Simulation summary

- cubic Ta3Mn (Pm-3n, No. 223), neutral Mn vacancy, 32-atom supercell, Mn-rich conditions: MACE-MPA-0 (machine-learned potential) formation energy 2.8 eV